Calculated properties

Q: What does r²SCAN+rVV10 give for PdBi24As7S48 [P1]?
A: The compression modulus is 27 GPa.

Task: estimate the r²SCAN+rVV10 result for the (10-14) face of sodium lutetium oxide NaLuO2 [R-3m].
Answer: VBM depth below vacuum 4.53 eV

Q: What does HSEsol give for Ge38Sb7AsI8 [R3]?
A: The atomic volume is 23.3 A^3/atom.

Task: estimate the the study of doping limits (r²SCAN+rVV10, against HSE06's band edges) result for the sodium silver phosphide Na2AgP [Cmcm].
Answer: n-type doping limit (E_CBM − E_F) -0.65 eV, p-type Fermi level limit above E_v -0.38 eV and larger of the n-type and p-type doping limits -0.38 eV

Task: estimate the r²SCAN result for the (100) face of rubidium copper iodide RbCu2I3 [Pnma].
Answer: γ_surf 0.09 J/m^2

Task: estimate the RPBE result for intermetallic LaCu5Sn [P63/mmc] (slab: large) (remark: −1.41 eV on another face).
Answer: RPBE-calculated oxygen adsorption energy ΔE_O* -1.72 eV

Task: estimate the HSE06 result for Sc15Sr16SbO40 [Cm].
Answer: computed smallest valence-to-conduction band separation at the same k-point 3.72 eV and computed band gap with SOC 3.70 eV

Task: estimate the r²SCAN result for In3AlAs4 [I-42m].
Answer: atomic volume 26.9 A^3/atom

Q: What does r²SCAN give for Ti4ON3 [Pm-3m]?
A: The rigidity modulus is 177 GPa and the elastic modulus (E) is 440 GPa.

Task: estimate the a hydrogen-like model (on r²SCAN+rVV10's band mass) result for the Cu interstitial in magnesium mercury telluride MgHg2Te3 [Cc] (remark: a hydrogen-like estimate).
Answer: donor ionization energy 0.01 eV and depth of the deepest CTL from the closest band edge 0.01 eV

Task: estimate the a search for hops corrected in HSE06 (with a learned potential, which alone relaxed some or all structures) result for LiNbO3-type TiZnO3.
Answer: HSE06 hydrogen interstitial migration energy for three-dimensional diffusion 0.648 eV

Q: What does r²SCAN+rVV10 give for NaAg7Cd4Si4Te8Se8 [P1]?
A: The ρ is 5.54 g/cm³, the energy above the lowest-energy combination of other phases is 69 meV atom⁻¹ and the atomisation energy per atom is 3.14 eV/atom.

Task: estimate the r²SCAN result for the (0001) face of palladium sulfide Pd6S [P-31c].
Answer: molecular H2O adsorption energy (DFT, r2SCAN) -0.45 eV

Task: estimate the r²SCAN result for the thulium palladium antimonide Tm3Pd8Sb4 [Fm-3m] (remark: −0.60 eV on another face).
Answer: r²SCAN adsorption energy difference ΔE_O − ΔE_CO 1.058 eV

Q: What does r²SCAN give for the B interstitial in yttrium aluminum nitride YAl3N4 [Cm]?
A: The V(host + one B atom) − V(host) is 11.4 Å^3 and the change in the cell's net magnetic moment due to a single boron interstitial is 1 μ_B.

Task: estimate the r²SCAN result for the (10-11) surface of Ti3NbIn2N2 [P3m1].
Answer: γ_surf 1.64 J/m^2